Calculated properties

(110)-oriented tetragonal NbP surface (I4₁md), 5.9 Å thick film by DFT-PBEsol => workfunction 3.87 eV
(112̄0)-oriented rhombohedral Ti₂CN surface (R3̄m), 7.5 Å thick film by WC => workfunction 3.35 eV